DFT results

1. CoNiAgIr [Pmm2], -0.5% uniaxial strain along [010]: SevenNet-l3i5 (machine-learned potential) volume per atom 14 Å3/atom
2. Ga2B2N3Sb [R3m]: PBEsol lowest optical-branch frequency at the BZ center (negative for an imaginary mode) -87.57 1/cm
3. TiCuAl₂ [R3m]: PBEsol K0 116 GPa
4. SrZn3Ga [I4mm]: MACE-MPA-0 (machine-learned potential) K0 47 GPa
5. SrPt₃Ag₂ [P6/mmm]: OFR2 E_form -0.4 eV atom⁻¹
6. CuAgSn [P4/nmm]: LDA density of states N(E) averaged over approximately EF ± 0.2 eV 0.379 states/eV per atom
7. CaBi₂TiO₆ [R3], at 6 GPa: HSE06+BSE EB of the lowest-lying direct exciton 0.400 eV, lowest bright exciton energy 3.672 eV, refractive index at 589 nm including excitonic effects 2.737
8. Pt2ZnGa2 [P-3m1]: r²SCAN E_form -0.6 eV atom⁻¹